Simulation summary

P<sub>Zn</sub> in B4 ZnO (charge state +3, C_3v symmetry) was studied in RPBE at r2SCAN's lattice (remark: further local modes may be missing), where its interatomic distance d_P–O from the defect P, averaged over 4 adjacent O atoms equals 1.580 angstrom.
Within RPBE at r2SCAN's lattice, the (P<sub>Si</sub>–Ge<sub>Si</sub>) defect complex in alpha-quartz SiO<sub>2</sub> (P3<sub>2</sub>21) (C1 geometry, q = +1) is found to have an interatomic distance d_P–O from the defect P, averaged over 4 adjacent O atoms of 1.551 angstrom.
P<sub>Hf</sub> in monoclinic HfO<sub>2</sub> (P2<sub>1</sub>/c) (C1 geometry, q = +1) was studied in r²SCAN, where its interatomic distance d_P–O from the defect P, averaged over 4 adjacent O atoms equals 1.562 angstrom and its net spin magnetic moment equals 0 Bohr magnetons.
Within r²SCAN, P<sub>In</sub> in cubic In<sub>2</sub>O<sub>3</sub> (C2 geometry, q = +2) is found to have an interatomic distance d_P–O from the defect P, averaged over 4 adjacent O atoms of 1.573 angstrom and a net spin magnetic moment of 0 Bohr magnetons.